Calculated properties

- PdSiSe [Pca21]: PBEsol volume 17.4 Å³/atom